HfF$_{3}$-OSi(OH)$_{3}$ (cluster model of hafnium silicate) undergoing acid hydrolysis of its Hf-O bond by H$_{3}$O⁺ in water, 3 extra explicit H2O, [etchant] = 1 M, hydrolysis pathway | r2SCAN-D4/SMD//B3LYP-D4 (remark: this method missed its lab check; B3LYP-D4 and ωB97M-V disagree, so the saddle may be misplaced; the metal has fewer neighbors than in many solids, so may react far more easily than its film; the metal may hold too few waters; ωB97M-V's barriers on metals are below measured ones; forms with a further bridge, which can be much lower, were left out) | ΔG‡ at 25 °C (maximum rise in G from the reactants or any prior minimum): 18.1 kJ mol⁻¹ | lg(k/s⁻¹) per bond from Eyring theory at 25 °C and c(etchant) = 1 mol/L: 9.6
Mn occupying Mo sites at the coincidence-lattice interface of tetragonal MoSi$_{2}$(110) against Ti-terminated TiN(111), 1 solute per 0.71 nm², 4:9 surface unit cell match, twist angle 0.1°, TiN strain 0.9% and 0.6% | r2SCAN (remark: not checked against measurements; an idealized interface, with no sites tried inside the TiN; the conductor would break within itself first) | segregation energy at the TiN fracture surface relative to substitutional solute in bulk MoSi$_{2}$ (negative if favourable): 0.77 eV
amorphous In-Ga-Zn oxide (In:Ga:Zn = 1:4:1), Ga atom (neighbours O at 1.85, 1.86, 1.86 and 1.89 Å; nearest metal Ga at 3.17 Å; 4.64 Å from the defect) at an O vacancy holding one H (charge 0; as H on metal; the missing O was bonded to 3 Ga; nearest metals Ga at 1.8 Å, Ga at 2.1 Å, Ga at 2.3 Å, Zn at 2.8 Å and Ga at 3.1 Å) | LAK on r2SCAN geometries (remark: not checked against measurements; a learned potential made the glass; the isotropic part lacks core polarization; this form is never the stable one in HSE06) | isotropic ⁶⁹Ga hyperfine interaction A$_{iso}$: 134 MHz | smallest-magnitude principal component of the ⁶⁹Ga HFC tensor: 130 MHz | intermediate-magnitude principal value of the ⁶⁹Ga hyperfine tensor: 130 MHz | principal ⁶⁹Ga hyperfine coupling constant of largest magnitude: 142 MHz
an extra B atom in amorphous WN, mean over cells, without zero-point energy | r2SCAN (remark: not checked against measurements; a most stable site has a host atom moved to another place, and a lower one may have been missed; a learned potential made the glass) | dissolution energy at the most stable site, per atom, with α-rhombohedral B as reference: -1.13 eV
alpha-Al$_{2}$O$_{3}$, lithium incorporated on the aluminum sublattice (LiAl), total magnetic moment 0 μB for q = 0 and 1 μB for q = -1 | HSE06 + one-dimensional multiphonon theory (remark: one vibration describes it poorly; from an extrapolated curve; other routes probably dominate; such values missed their lab check badly, and real capture can be far faster) | direct non-radiative multiphonon capture cross-section for holes at room temperature, defect initially in charge state -1: 3.9e-19 cm² | direct non-radiative multiphonon capture cross-section for holes at 450 K, defect initially in charge state -1: 5.6e-17 cm² | C$_{p}$ (300 K, direct multiphonon capture, defect charge q = -1 before capture): 3.1e-12 cm³/s | E$_{a}$(σ$_{p}$) near 300 K, q = -1 before capture: 0.39 eV
atomic P on the Si-terminated hexagonal MoSi2(10-11) surface, 1.4 P atoms/nm², most stable site | rev-vdW-DF2 | vertical position of P above the clean surface's outermost atoms: 0.64 Å | P–Si NN distance: 2.32 Å | P–Mo NN distance: 2.74 Å | Bader effective charge of P: -0.89 e
V_O near the Al$_{2}$O$_{3}$/Al$_{0.25}$Ga$_{0.75}$N(0001) interface, 1.7 Å into the amorphous Al2O3 from interface 2, the N face, (000-1), of Al0.25Ga0.75N against Al2O3, total charge +1, reaction: H in the O vacancy → the vacancy + H on a nearby anion | r2SCAN (remark: one path at one site in one model; the products have a lower arrangement; not checked against measurements) | energy difference between final and initial states, E$_{f}$ − E$_{i}$: 2.61 eV
antiferrodistortive SrTiO$_{3}$, tungsten incorporated on the titanium sublattice (WTi), charge +1, spin 1/2, about C1 symmetry, nucleus: Ti with 6 O at 1.89 to 2.00 Å, 3.92 Å from the atom with the most spin | HSE06 (remark: hardly checked against measurements for such a metal; much of the isotropic part may be the PAW potential's error; some of the distortion may be the host's own; the orbital term is left out, and may be large) | principal value of A(⁴⁷Ti) with the smallest magnitude: 2.67 MHz | principal value of A(⁴⁷Ti) with the second-largest magnitude: 2.79 MHz | ⁴⁷Ti hyperfine matrix eigenvalue with the largest absolute value: 6.47 MHz | core correction A$_{1c}$ to the isotropic ⁴⁷Ti HFCC: 4.47 MHz
NiSi$_{2}$ (space group Fm$\bar{3}$m), one extra Si atom, on a Ni site, having kicked out the Ni atom | r2SCAN + dilute-defect thermodynamics (remark: not checked against measurements; the real crystal may never be dilute in its defects) | E$_{f}$,eff (low T, stoichiometric composition): 4.07 eV
bare TiN(100), reaction TaCl5 → TaCl4* + Cl* (dissociative adsorption), 1.16 nm² cell | r2SCAN+rVV10 | Bader partial charge of the reacting titanium atom at the transition state: 1.85 e | Bader partial charge of the reacting tantalum atom at the transition state: 1.94 e | Bader partial charge of the reacting chlorine atom at the transition state: -0.69 e
β-Si$_{3}$N$_{4}$ (space group P6$_{3}$/m), vanadium incorporated on the silicon sublattice, charge -1, spin 1, about Cs symmetry, nucleus: N with 2 Si at 1.69 Å and 1 V at 1.94 Å, 1.94 Å from the atom with the most spin | PBEsol on HSE06 geometries | isotropic hyperfine parameter A$_{iso}$ of ¹⁴N: -4.79 MHz | ¹⁴N anisotropic hyperfine constant b (A∥ = a + 2b): 0.08 MHz | ∫(ρ↑ − ρ↓) dV over the atom's Voronoi cell: 0.035 electrons
InGaZnO$_{4}$ (space group P2/m), nitrogen-nitrogen pair (NO–NO), Ga and Zn ordered in rows, charge +1, spin 1/2, on the O site with 2 Ga and 2 Zn at a mean 1.99 Å and the O site with 2 Ga and 2 Zn at a mean 1.99 Å, about C2h symmetry, nucleus: O with 2 Ga at 1.88 to 2.16 Å and 2 Zn at 1.97 to 1.99 Å, 3.32 Å from the atom with the most spin, mean of 4 alike | PBEsol on HSE06 geometries (remark: the sign means little, as η is near 1) | ¹⁷O C$_{Q}$: 2.47 MHz